* orthorhombic BiFe(SeO3)3 in P2_12_12_1, no. 19, (001) slab, terminated by Se over O, from the bulk band edges: r2SCAN+U EA 4.1 eV
* hexagonal Mn6Ge2B in P-62m, no. 189, isolated Al solute atom: r2SCAN (remark: it replaces Ge) ΔH_sol at saturation 0.49 eV, volume change of the host lattice 1.9 Å³ per solute atom, magnetic moment of the solute atom -0.2 μ_B